{"formula": "YGaN2", "sg": "I-42d", "xc": "LDA", "directionally averaged hole effective mass (harmonic mean) [mₑ]": 1.012}
{"formula": "zinc-blende BeTe", "case": "-2% uniaxial strain along [111]", "xc": "mBJ", "directionally averaged hole effective mass (harmonic mean) [mₑ]": 0.324}
{"formula": "Mg2SiO4", "sg": "Fd-3m", "xc": "PBEsol", "remark": "doubtful", "directionally averaged hole effective mass (harmonic mean) [mₑ]": 2.639}
{"formula": "Cs2SnBr4Cl2", "sg": "I4/mmm", "xc": "r2SCAN", "remark": "doubtful", "directionally averaged hole effective mass (harmonic mean) [mₑ]": 1.184}
{"formula": "CaZn2N2", "sg": "P-3m1", "xc": "PBEsol", "directionally averaged hole effective mass (harmonic mean) [mₑ]": 0.281}
{"formula": "KMgBi", "sg": "P4/nmm", "xc": "LDA", "remark": "doubtful", "directionally averaged hole effective mass (harmonic mean) [mₑ]": 0.160}
{"formula": "KZnP", "sg": "P-6m2", "case": "on the lattice of KZnAs", "xc": "PBEsol", "directionally averaged hole effective mass (harmonic mean) [mₑ]": 0.210}
{"formula": "antifluorite Li2S", "sg": "Fm-3m", "xc": "PBEsol", "directionally averaged hole effective mass (harmonic mean) [mₑ]": 0.699, "Hill shear modulus [GPa]": 33.62, "E_VRH [GPa]": 79.66, "C11 [GPa]": 85.86, "C12 [GPa]": 20.23}
{"formula": "cristobalite-like BPO4", "case": "+3% biaxial strain in the (100) plane", "xc": "PBEsol", "directionally averaged hole effective mass (harmonic mean) [mₑ]": 3.866, "Hill shear modulus [GPa]": 59.80, "E_VRH [GPa]": 126.3, "energy difference ΔE with respect to the unstrained lattice [meV/atom]": 11.03, "half-trace of the in-plane stress tensor (compression negative) [GPa]": 5.528}
{"formula": "B3 BeSe", "case": "-1.5% biaxial strain in the (001) plane", "xc": "AM05", "directionally averaged hole effective mass (harmonic mean) [mₑ]": 0.351}
{"formula": "zinc-blende BAs", "case": "+1% biaxial strain in the (001) plane", "xc": "GFN1-xTB (tight binding)", "directionally averaged hole effective mass (harmonic mean) [mₑ]": 0.198, "energy difference ΔE with respect to the unstrained lattice [meV/atom]": 2.605, "half-trace of the in-plane stress tensor (compression negative) [GPa]": 3.120}
{"formula": "ScInN2", "sg": "R3m", "xc": "MS2", "directionally averaged hole effective mass (harmonic mean) [mₑ]": 0.908}
{"formula": "InAlP2", "sg": "P3m1", "case": "-1.6% biaxial strain in the (0001) plane", "xc": "PBE+SOC", "directionally averaged hole effective mass (harmonic mean) [mₑ]": 0.340}
{"formula": "NaCl-type CaSe", "case": "at 2 GPa", "xc": "PBEsol+D3", "directionally averaged hole effective mass (harmonic mean) [mₑ]": 0.357}
{"formula": "Ga2AlN3", "sg": "P3m1", "xc": "TPSS", "directionally averaged hole effective mass (harmonic mean) [mₑ]": 0.437}
{"formula": "BaFCl", "sg": "P4/nmm", "case": "on the lattice of SrFCl", "xc": "AM05", "directionally averaged hole effective mass (harmonic mean) [mₑ]": 1.135}